Simulation summary

| Formula | Symmetry | Method | Ratio of absorption cross-section to particle volume for a small sphere suspended in water at wavelengths of 400 to 700 nm [μm²/μm³] | Ratio of absorption cross-section to particle volume for a small sphere suspended in water at wavelengths of 700 to 1350 nm [μm²/μm³] |
|---|---|---|---|---|
| ScTa3C4 | Cmmm | DFT-r2SCAN | 16 | 11 |
| Hf3Ru4Ga | Pmmm | DFT-r2SCAN | 8.8 | 5.0 |
| MgZn4Bi | F-43m | DFT-r2SCAN | 5.1 | 1.2 |
| Ni12Sn3As | P4/mmm | DFT-r2SCAN | 21 | 2.7 |
| ScNi2Ge | Cmcm | DFT-r2SCAN | 14 | 4.9 |
| LaAg | Cmcm | DFT-r2SCAN | 28 | 5.5 |
| Mo3RhB3 | Cmcm | DFT-r2SCAN | 12 | 3.2 |
| Ca2Mg3Ag4 | Cmce | DFT-r2SCAN | 27 | 2.2 |
| TiNbSn | P63/mmc | DFT-r2SCAN | 14 | 4.4 |
| MgIn5 | P-6m2 | DFT-r2SCAN | 2.8 | 0.79 |
| ZnGa4Al | C2/c | DFT-r2SCAN | 3.5 | 1.0 |
| BaIr2Ga2 | I4/mmm | DFT-r2SCAN | 17 | 5.5 |